DFT results

## hexagonal LuAuGe (#186)
GGA-PBEsol results
logarithmically averaged phonon energy ħω_log: 9.4 meV
λep⟨(ħω)²⟩: 24 meV²

## cubic La₇Lu (#225)
GGA-PBEsol results
logarithmically averaged phonon energy ħω_log: 7.4 meV
clean-limit London penetration depth: 91 nm
ξ_clean: 21 nm
spread of SC gap Δ(k) over the FS: 18 %
λep⟨(ħω)²⟩: 79 meV²

## trigonal Zr₃NbGa₂ (#164)
GGA-PBEsol results
logarithmically averaged phonon energy ħω_log: 15.7 meV
clean-limit London penetration depth: 76 nm
ξ_clean: 56 nm
spread of SC gap Δ(k) over the FS: 49 %
λep⟨(ħω)²⟩: 202 meV²

## tetragonal La₂YbTh (#123)
GGA-PBEsol results
logarithmically averaged phonon energy ħω_log: 7.3 meV
clean-limit London penetration depth: 63 nm
ξ_clean: 76 nm
spread of SC gap Δ(k) over the FS: 36 %
λep⟨(ħω)²⟩: 54 meV²
thermodynamic critical field Hc at 0 K: 50 mT